- Ta₂TeSe₃ in P6̄m2, #187: r2SCAN+rVV10 first-neighbor distance r(Ta–Se) 2.61 angstrom, first-neighbor distance r(Ta–Te) 2.77 angstrom
- Zr₃Ni₅ in Cmcm, #63: r2SCAN meta-GGA imaginary dielectric function ε_2 (interband only) at 0.5 eV 91, imaginary dielectric function ε_2 (interband only) at 0.75 eV 67, imaginary dielectric function ε_2 (interband only) at 1 eV 48, imaginary dielectric function ε_2 (interband only) at 1.25 eV 45, imaginary dielectric function ε_2 (interband only) at 1.5 eV 34, imaginary dielectric function ε_2 (interband only) at 2 eV 27
- In₆SnBi₂ in Amm2, #38: r2SCAN+rVV10 normalized first moment of the occupied Sn 5p projected density of states about E_F -3.20 eV, number of electrons in occupied 6s states per Bi atom 1.7, normalized first moment of the occupied Bi 6s projected density of states about E_F -10.77 eV, number of electrons in occupied 6p states per Bi atom 3.1, normalized first moment of the occupied Bi 6p projected density of states about E_F -2.90 eV
- Ce₂(CN₂)₃ (cerium(III) carbodiimide) in C2/m, #12: r2SCAN meta-GGA first-neighbor distance r(C–N) 1.21 angstrom, first-neighbor distance r(Ce–N) 2.47 angstrom
- PN2H in P212121: r2SCAN meta-GGA bulk/shear modulus ratio 1.08, longitudinal wave speed c_L 7.64 km s⁻¹, v_t 4.92 km s⁻¹, average sound speed v_avg 5.40 km s⁻¹, θ_Debye 754 K, minimum lattice thermal conductivity κ_min 2.1 W/m-K
- SiBr2F10 in P21/c: r2SCAN+rVV10 shifted to the HSE06 gap static refractive index n(0) 1.61, ε_inf 2.58, real part of the complex refractive index at 589 nm 1.63, Δn(λ → ∞) 0.222, optical birefringence at 589 nm 0.238, Abbe no. 39
- Sr4Ga2Si5 in P2/m: r2SCAN meta-GGA bare plasma frequency ω_pl 3.14 eV, Fermi velocity v_F (rms) 5.42 ×10⁵ m/s, figure of merit ρ_0λ 29.2 ×10⁻¹⁶ Ω m², lowest plasma frequency ω_p 2.88 eV, maximum plasma energy ħω_p 3.46 eV, product of resistivity and electron mean free path along the most favourable axis 26.1 ×10⁻¹⁶ Ω m²
- Ga2Te2Se in Cc: r2SCAN+rVV10 energy above the hull (EAH) 35 meV per atom, cohesive energy per atom 3.21 eV per atom, ρ_calc 5.48 g cm⁻³, formation energy E_f calculated with spin–orbit coupling (SOC) -0.451 eV per atom